First-principles data

rev-vdW-DF2 run on H2 on ethylbenzene-modified Mo(321) (1.8 ethylbenzene molecules nm⁻²), 1.67 nm² cell, PhEt: ethylbenzene (remark: it may split as it lands) finished: net QTAIM charge on the adsorbate = -0.21 e, change in work function due to adsorption = -0.02 eV, ω_max of the adsorbate (harmonic) = 2170 cm-1
rev-vdW-DF2 run on CH3CC adsorbed on the (10-11) facet of Ni2Al3 with Al as the terminating layer finished: net QTAIM charge on the adsorbate = -2.40 e, work-function difference between the surface with and without the adsorbate, one adsorbate per 1.21 nm² = -0.12 eV, ω_max of the adsorbate (harmonic) = 2985 cm-1
rev-vdW-DF2 run on SiHCl2/CoSi2(111) (Si termination, CO precoverage 3.6 nm⁻²), 1.12 nm² surface supercell finished: net QTAIM charge on the adsorbate = -0.08 e, change in work function due to adsorption = 0.16 eV, ω_max of the adsorbate (harmonic) = 2104 cm-1
rev-vdW-DF2 run on atomic H on MeCp-precovered (1.7 nm⁻²) Rh(211), 1.78 nm² surface supercell (remark: the layer has a lower arrangement that the search missed) finished: net QTAIM charge on the adsorbate = -0.20 e, change in work function due to adsorption = 0.05 eV, ω_max of the adsorbate (harmonic) = 1288 cm-1
r2SCAN+rVV10 run on GaMe3 adsorbed on α-cristobalite SiO2(101) with 4.9 NH2 per nm², undissociated, 0.61 molecules/nm² (remark: the surface is metastable, as it has a lower form) finished: net atoms-in-molecules (Bader) charge on the adsorbate = -0.10 e, ΔE_vac on adsorption = 0.85 eV
rev-vdW-DF2 run on O3 on Ir(211) in the presence of preadsorbed EtCp (1.6 ligands/nm²), 1.82 nm² surface supercell (remark: includes a transfer of charge that depends on the cell, and is probably overstated; an adsorbed state may be short-lived; only a state on top of the layer, and a chemisorbed one may have been missed; it may split as it lands) finished: net QTAIM charge on the adsorbate = -0.52 e, change in work function due to adsorption = 0.75 eV, ω_max of the adsorbate (harmonic) = 1023 cm-1
rev-vdW-DF2 run on Al(CH3)2Cl/Al3Ti(110) (Al termination, N(CH3)2 precoverage 3.6 nm⁻²), 1.4 nm² surface supercell (remark: an adsorbed state may be short-lived) finished: net QTAIM charge on the adsorbate = -0.04 e, change in work function due to adsorption = 0.26 eV, ω_max of the adsorbate (harmonic) = 3017 cm-1
rev-vdW-DF2 run on N2H4 on CH2CHCHCH2-precovered Ru(0001) (2.0 CH2CHCHCH2/nm²), 1.02 nm² surface supercell finished: net QTAIM charge on the adsorbate = 0.12 e, change in work function due to adsorption = -0.76 eV, ω_max of the adsorbate (harmonic) = 3323 cm-1